DFT results

- monoclinic HfO2 [P21/c], complex formed by the H interstitial and Ba on the Hf site: HSE (remark: the host may rearrange around Ba_Hf(0)) binding energy (positive if they attract) (between neutral defects) 4.44 eV